Computed values

According to r²SCAN+rVV10, the reaction N-H* + Hf(MeCp)2Me(OMe) → N-Hf(MeCp)2(OMe)* + CH4 (Hf(MeCp)2Me(OMe) = methoxo(methyl)bis(methylcyclopentadienyl)hafnium) at a full inhibitor layer of butanal (bound by butanal → C4H8O*; 0.9 per nm²) on a-Si3N4 with 4.3 NH2/nm² and 4.3 NH/nm² (supercell area of 1.16 nm²) (remark: one patch of a glass that a learned potential made; the slab has a lower form) has a Bader charge on the reacting N atom in the transition state of -1.74 e, a Bader charge on the reacting H atom in the transition state of 0.36 e, a Bader charge on the reacting Hf atom in the transition state of 2.33 e and a Bader charge on the reacting C atom in the transition state of -0.42 e.